Calculated properties

DFT (r2SCAN) run on CsDyO2 in R-3m, at the lattice parameters of RbDyO2 finished: net magnetization = 1.25 μB/atom